compound	system	functional	remark	work function Φ of the uncoated substrate [eV]
pristine Mo(110)	ordered monolayer of the phosphonic acid C11H25O4P (R-PO(OH)2 → RPO3H* + ½ H2, R = 11-hydroxyundecyl), coverage 3.58 molecules nm⁻², 1 per surface cell	optB88-vdW on rev-vdW-DF2 geometries	not checked against measurements; noisy by about 0.05 eV	4.85
pristine Cu(111)	ordered monolayer of the alcohol C12H26O (R-OH → RO* + ½ H2, R = dodecyl), coverage 3.64 molecules nm⁻², 1 per surface cell	optB88-vdW on rev-vdW-DF2 geometries	not checked against measurements; noisy by about 0.05 eV	5.08